trigonal ordered MoS₁.₅Se₀.₅ (#156), neutral molybdenum antisite on the sulfur site (site 3 of 3), calculated in a cell of 24 atoms
functional: PBE0
remark: doubtful
net spin moment of the cell: 2 μB
largest spin moment on one atom: 2.052 μB

WC-type NbN (P-6m2), (11-20) surface, 5.8 Å film
functional: DFT-LDA
density of states within about 0.2 eV of the Fermi level: 0.621 states/eV per atom

monoclinic ZrSeS₂ (#6), ultrathin sheet, 1-layer
functional: DFT-LDA
cleavage energy: 0.2 J/m2

monoclinic ordered MoS₀.₅Se₁.₅ (#10)
functional: PBE+D3(BJ)
volume: 19 Å³/atom

BaReO3 (Pm-3m)
functional: r2SCAN meta-GGA
density of states within about 0.4 eV of the Fermi level: 0.559 states/eV per atom

ZrSeTe (P3m1), neutral Se-on-Zr antisite, 27-atom cell
functional: PBE+D3(BJ)
density of states within about 0.4 eV of the Fermi level: 0.232 states/eV per atom

Sb₂Se₂Te, bromine substituting for tellurium in a sheet, 1 of 7 replaced
functional: GGA-PBE
work function: 4.5 eV

tetragonal Zr₂Co₂In (#127), sodium substituting for zirconium, doped with 8.33% sodium
functional: GGA-PBE
density of states within about 0.4 eV of the Fermi level: 1.014 states/eV per atom

rhombohedral ordered In₀.₅Ga₀.₅N (#166), germanium substituting for indium, 1 of 7 replaced
functional: GGA-PBE
lattice constant a: 3.186 Å
lattice constant c: 15.58 Å
mean distance from the doped site to its 6 nearest neighbours: 2.111 Å
change in volume per atom: 0.405 %

orthorhombic WRuO₄ (#65), (010)-oriented surface, film thickness 13.7 Å
functional: GGA-PBE
density of states within about 0.2 eV of the Fermi level: 0.446 states/eV per atom

In3Ga2As3Sb2 (R3m), (11-20) surface, 8.8 Å film
functional: GGA-PBE
ionization energy: 4.8 eV

orthorhombic Zr₂PtNi (#38)
functional: GGA-PBEsol
transverse speed of sound in a polycrystal: 2.152 km/s
elastic Debye temperature: 277.8 K

tetragonal ordered In₀.₆Al₀.₄P (#119)
functional: GGA-PBEsol
elastic constant C13: 58.95 GPa
elastic constant C33: 105.2 GPa
elastic constant C44: 47.98 GPa
Poisson's ratio (Hill average): 0.290
Vickers hardness (empirical estimate): 5.537 GPa
longitudinal speed of sound in a polycrystal: 5.600 km/s

hexagonal ordered Si₀.₅Ge₀.₅O₂ (#186)
functional: PBEsol+D3(BJ)
remark: doubtful: it includes the strain energy of another functional's geometry
formation energy: -1.9 eV/atom

tetragonal FeCu₃ (#123)
functional: GGA-PBE
lowest optical phonon at the zone centre (negative if imaginary): 124.3 cm⁻¹

SiO2, (001) film, about 9 Å thick, with Se for the outermost O
functional: GGA-PBE
mean distance to the nearest neighbour: 1.697 Å
height between the outermost atoms: 9.932 Å
distance from a replaced site to the nearest atom of the rest of the film: 2.085 Å

neighborite (NaMgF₃), neutral interstitial oxygen, calculated in a cell of 40 atoms
functional: PBE0
computed widest gap near the Fermi level: 7.234 eV
computed gap between filled and empty levels: 7.234 eV

orthorhombic TiW₄ (#69), (010)-oriented surface, film thickness 4.5 Å
functional: GGA-PBE
work function: 4.6 eV

SrCo2As2 (I4/mmm)
functional: PET-OMat-S (machine-learned potential)
formation energy: -0.6 eV/atom

monoclinic Sc₃In₂AlN₆ (#12)
functional: GGA-PBE
formation energy: -1.0 eV/atom

rhombohedral ordered InTe₀.₅Se₀.₅ (#160), ultrathin sheet, 1-layer
functional: PBEsol+D3(BJ)
remark: doubtful
ionization energy: 5.3 eV

hexagonal Ag₂GaSn (#187)
functional: GGA-PBE
formation energy: 0.1 eV/atom

ZnSe, thin (101̄0)-oriented layer, ~14 Å thick, outermost Se replaced by S
functional: GGA-PBEsol
electron affinity: 4.1 eV

tetragonal YSc₃InN₅ (#107)
functional: r2SCAN meta-GGA
volume: 12 Å³/atom